First-principles data

Si(100)-(2×1) with the dangling bond of every dimer atom saturated by one H, surface Si atom (bonded to 3 Si, and to O of the adsorbate; level with the adsorbate-free surface's top heavy atom) beside reacted MeCHO (turned into C2H5O (with H from the slab, on Si)), θ = 0.85 nm⁻² by r2SCAN+rVV10 (remark: other products may be lower) -> Si-Si bond length (min) 2.37 Å, longest Si-Si bond distance 2.40 Å, r(Si_surf–O_ads) 1.65 Å